First-principles data

DFT-PBEsol gives CaSiGe (space group R3m) a DOS near E_F (about ±0.4 eV) of 0.259 states/eV per atom and an alloy formation enthalpy from the R3̄m parent compounds CaSi₂ and CaGe₂ of 14.53 meV per atom.

PET-MAD-S 1.6+D3(BJ) (machine-learned potential) gives the (100) orthorhombic ZnGeN₂ surface (space group Pna2₁) (13.6 Å film) an E_surf of 2.08 J m⁻².

DFT-PBE predicts that the (001) MoP₄ surface (space group C2/c) (10.8 Å film) has a DOS near E_F (about ±0.2 eV) of 0.301 states/eV per atom.

DFT-PBE predicts that the (001) monoclinic GaAlO₃ surface (5.6 Å film) (remark: doubtful: it includes the strain energy of another functional's geometry) has an E_surf of 0.76 J m⁻².